[r²SCAN+rVV10] short-circuited Al(111)/wurtzite Al0.67Sc0.33N(0001)/Al(111) capacitor, 8 cation planes thick, ordered alloy with zigzag chains of the rarer cation, fcc Al strained to fit the film, abrupt single-domain model, polarized from bottom to top, with one N vacancy in the outermost layer at the bottom interface, one per 55 Å², neutral cell, planes counted from the interface that the polarization points away from (remark: not checked against measurements; an electrode reconstructed): cation–anion polar displacement along the film normal in cation plane 1 = 0.45 Å, cation–anion polar displacement along the film normal in cation plane 2 = 0.51 Å, cation–anion polar displacement along the film normal in cation plane 3 = 0.52 Å, cation–anion polar displacement along the film normal in cation plane 4 = 0.51 Å, cation–anion polar displacement along the film normal in cation plane 5 = 0.51 Å, cation–anion polar displacement along the film normal in cation plane 6 = 0.51 Å
[HSE06 ΔSCF] amorphous Al2O3 film on amorphous InGa3Zn2O8, Al atom (bonded to 4 O at 1.74 to 1.78 Å; 2.2 Å from the defect's centre; 0.1 Å into the amorphous InGa3Zn2O8 from the interface) at an O vacancy (charge 0; 0.2 Å into the amorphous InGa3Zn2O8 from the interface) in a stack (remark: atoms' shifts narrowly missed their lab check; one small model of the interface; the frozen core made Al's shifts 12% off in test molecules; includes this model's interface dipole): aluminum 2p binding energy minus its average over the interior of the amorphous Al2O3 lacking the defect = -0.07 eV
[HSE06] P on Si's site with added H near the interface of nitrided SiO2 on the polar faces of 4H-SiC, 3.3 Å into the 4H-SiC from interface 1, the Si face, (0001), of 4H-SiC against nitrided SiO2 (remark: one site in one model; the passivant doesn't stay bonded at the defect; this method missed its lab check): +1/0 trap level above the valence band edge of 4H-SiC = 1.49 eV
[PBEsol on r²SCAN geometries] Zr substituting for Ru in amorphous Ru70Ta30, averaged over the different sites (remark: not checked against measurements; a learned potential made the glass; only 2 sites gave a value; sites were chosen for an easy hop of the host's atom): barrier to jump into a neighbouring Ru vacancy = 0.17 eV
[r2SCAN] amorphous mixed oxide of indium, gallium and zinc in the atomic proportions 2:1:2, O atom (bonded to 2 In and 1 Zn; to 3 In and 1 Zn without the defect; 2.66 Å from the defect) at an O vacancy (charge +2; the missing O was bonded to 1 In, 1 Ga and 2 Zn; nearest metals Ga at 2.1 Å, Zn at 2.4 Å, In at 2.6 Å, Zn at 2.8 Å and In at 3.1 Å) (remark: not checked against measurements; a learned potential made the glass; includes a lasting rearrangement of the glass; without the cell's charged background, about 0.2 eV higher per unit of positive charge; with the core hole its sign may differ): initial-state O 1s core-level binding energy shift relative to the O average in the defect-free film = -0.36 eV, ΔE_B(O 1s, initial state) with respect to the same site in the defect-free cell = 0.09 eV
[DD-r²SCAN] BN in F-43m, vacancy of B, net spin 2 μB at charge +1 and 3 μB at charge 0, in a metastable form at charge +1 (remark: may be a broken-symmetry spin state): (+1/0) charge transition level above the VBM = 0.69 eV, (+1/0) charge transition level below the CBM = 5.99 eV
[optB88-vdW//rev-vdW-DF2] NiCl2* → NiCl* + Cl* on Ni-precovered Ni/Si-terminated NiSi(111) (7.8 Ni/nm²), in-plane cell area 1.16 nm² (remark: the same calculation in rev-vdW-DF2 missed its lab check on clean surfaces' barriers; it may split as it lands; the barrier may be too high, as the path starts above the reactants' lowest state; the saddle has no imaginary mode on a rigid slab): activation barrier relative to the adsorbed reactant = 0.21 eV
[r2SCAN] interstitial H near the interface of Al2O3 on cation-terminated In0.5Ga0.5As(001), 4.3 Å into the In0.5Ga0.5As from interface 1, the upper cation-terminated (001) face of In0.5Ga0.5As against Al2O3, bonded to 1 As at charge +1, bonded to 1 Ga at charge -1, Fermi level at the VBM of In0.5Ga0.5As, against H2 molecules (remark: one site in one model; not checked against measurements): E^f (q = 0) = 1.63 eV, E^f (q = -1) = 1.83 eV
[r²SCAN+rVV10] SiO2(101) (α-cristobalite, 4.9 single silanols/nm²), band of the bend of CH bonded to two C and Ir (the 4th highest in wavenumber of 5 such; 2 modes per cell) at the reacting site after the step O-H* + Ir(MeCp)(chd) → O-Ir(chd)* + MeCpH (chd = 1,3-cyclohexadiene), in-plane cell area of 1.6 nm² (remark: not checked against measurements; the product may have lower forms): IR intensity per cell with the field normal to the surface = 24 km/mol
[RPBE on rescaled rev-vdW-DF2 geometries] subsurface O_i in Rh(100), 1.7 O atoms/nm², lowest-energy site within 2.15 Å below the surface (remark: the same calculation in rev-vdW-DF2 missed its lab check on pure metals): absorption energy (O referenced to gas-phase H2O − H2, negative = exothermic) = 2.99 eV, ΔE vs. O(ads) = 2.34 eV
[rev-vdW-DF2 with HSE06 band edges] ordered Mg0.25Zn0.75Se in P-43m, point defect In(Mg), ordered compound, μ_i set to the pure elements (remark: not checked against measurements): defect formation energy at mid-gap = 1.47 eV, stable charge state q at midgap E_F = 1 e
[RPBE ΔSCF on r²SCAN+rVV10 geometries] clean Cu(100) surface, C atom (bonded to 3 H and N; one of 2 alike) of intact adsorbed SiMe3(NMe2), adsorbate coverage of 0.99 per nm² (remark: its lab check passed, but had no case like this): C 1s BE (vs. E_F, one-point calibration to experiment) = 285.71 eV